NNa2 (space group No. 44); r²SCAN+rVV10, harmonic; r2SCAN frequency of the lowest optical mode at Γ (negative values denote imaginary frequencies): 14 cm⁻¹; highest Γ-point phonon frequency without LO-TO splitting (r2SCAN): 1972 cm⁻¹; lowest wavenumber of the cell-doubling phonons calculated with r2SCAN (negative if imaginary): -171 cm⁻¹; wavenumber of the largest-magnitude imaginary phonon at the r2SCAN level including dispersion interactions (negative by convention, 0 if none): -171 cm⁻¹; highest phonon frequency calculated with r2SCAN: 1972 cm⁻¹
CaLi2O4Ti (space group No. 121); DFT-HSE06; calculated E_g^dir: 6.25 eV
Li2Se3Ti (space group No. 12); DFT-HSE06; calculated band-gap energy: 1.11 eV
FeMn2Si (space group No. 216); DFT-r2SCAN; volumetric mass density: 7.13 g/cc; E_hull (compound itself excluded from the hull): 53 meV atom⁻¹; cohesive energy E_c: 4.17 eV per atom; N(E_F): 0.39 per eV per atom